Computed values

At the HSE06+D3(BJ) level, a freestanding sheet of NbSe2IBr (P-1) (4 layers thick) shows a calculated lowest direct band-gap energy E_dir of 1.859 eV.
At the PET-OMAD-S (machine-learned potential) level, Ga2GeSe (I-42d) (remark: without LO-TO splitting) shows a maximum zone-center phonon frequency (no LO-TO splitting) of 287 cm^-1.
According to r2SCAN+rVV10, a neutral Sn-on-Nb antisite in NbNi2Sn (Fm-3m) (32-atom cell, from the pure elements) has a defect formation enthalpy ΔHf of 1.20 eV.
At the r2SCAN+rVV10 level, W at the Cu position (W_{Cu}) in wurtz-stannite MgCu2SiS4 (1-in-8 replacement) shows a total spin moment ms of the cell of 1 Bohr magnetons and a max. atomic spin moment ms of 0.525 Bohr magnetons.
According to PET-OMat-S+D3(BJ) (machine-learned potential), neutral interstitial H (H_{i}) in ordered MoS1.5Te0.5 (P2/m) (24-atom supercell, elemental reference states) has a defect formation enthalpy ΔHf of 0.57 eV.
According to DFT (PBEsol), Ga at the Ge position (Ga_{Ge}) in HfTa2Ge2 (P4/mbm) (1-in-12 replacement) has a DOS within ~0.4 eV of EF of 0.304 states/eV per atom.
At the DFT (PBEsol) level, a (110)-oriented CrNi5 surface (P4/mmm) (8.6-Å-thick slab) (remark: doubtful: the cells may be in different spin or electronic states, so their differences needn't come from the stated change) shows a magnetic moment per atom of 0.48 μB/atom.
According to DFT (PBEsol), Ag2In4BiSbTe4 (C222) has an isotropic aggregate VS of 1.567 km s⁻¹ and an elastic Debye temperature θD of 161.6 K.
According to DFT (LDA), ordered KLi2Sb0.5As0.5 (Pmm2) has a cell volume per atom of 23.4 Å³ per atom.
At the PET-OMAD-S (machine-learned potential) level, neutral interstitial Ba (Ba_{i}) in Ba2Zn3Ga4Sn (P-4m2) (30-atom supercell, elemental reference states) shows a defect formation enthalpy ΔHf of 2.66 eV.
At the HSE06+D3(BJ) level, AgNCO (P21/m) shows a calculated maximum gap around the Fermi energy of 3.225 eV and a calculated ε(lowest unoccupied) − ε(highest occupied) of 3.225 eV.
According to r2SCAN+D3(BJ), Fr2TlAlF6 (Fm-3m) has a me* of 1.06 m_0.
According to DFT (r2SCAN), Cd at the In position (Cd_{In}) (site 2 of 2) in In2B5N7 (Cm) (dopant: Cd, 16.7%) (remark: doubtful) has a total spin moment ms of the cell of 0.333 Bohr magnetons and a max. atomic spin moment ms of 0.078 Bohr magnetons.
At the DFT (r2SCAN) level, a (110)-oriented Ta5W4 surface (I4/mmm) (6.8-Å-thick slab) shows a surface energy γ of 2.99 J m⁻².
At the DFT (PBEsol) level, a (101)-oriented Mg5Zn4Al4 surface (I4/m) (7.6-Å-thick slab) (remark: doubtful) shows a DOS within ~0.2 eV of EF of 0.420 states/eV per atom.
According to DFT (r2SCAN), Th2NBiO (I-4m2) (remark: doubtful: it includes the strain energy of another functional's geometry) has a formation energy from the elements of -2.41 eV atom⁻¹.
At the HSE12s level, V2AgGa (P21/m) shows a calculated band-gap energy of 0.00 eV.
At the hybrid DFT (HSE06) level, a neutral Ti-on-Si antisite (Ti_{Si}) (3-fold site) in ScCoTiSi2 (C2/m) (30 atoms per supercell) shows a DOS within ~0.4 eV of EF of 0.428 states/eV per atom.
At the DFT (r2SCAN) level, a (11-20)-oriented SrMg2As2 surface (P-3m1) (8.8-Å-thick slab) shows a conduction band minimum below the vacuum level of 2.72 eV.
At the EAM (force field) level, Zr3Ti2Pt (Cmmm) (remark: doubtful: it relaxed to a cell whose proportions differ from the given one's by over 8%) shows an isotropic aggregate VS of 1.879 km s⁻¹ and an elastic Debye temperature θD of 233.2 K.
According to hybrid DFT (HSE06), a (001) slab of RbAgS3 (~10 Å thick, indexed on the ordered crystal's axes, outermost S replaced by Se) has a conduction band minimum below the vacuum level of 2.88 eV.
At the DFT (PBEsol) level, K at the Ba position (K_{Ba}) in ordered BaMg0.5Zn1.5Si2 (P-4m2) (1-in-8 replacement) (remark: doubtful) shows a DOS within ~0.4 eV of EF of 0.258 states/eV per atom.
According to DFT (PBEsol), CsMo3Te3 (P63/m) has a lowest zone-centre optic mode frequency (negative when imaginary) of 38.03 cm^-1.
According to LDA+U, neutral interstitial Co (Co_{i}) in CoTeBr (C2/m) (36 atoms per supercell) has a total spin moment ms of the cell of 19 Bohr magnetons and a max. atomic spin moment ms of 2.058 Bohr magnetons.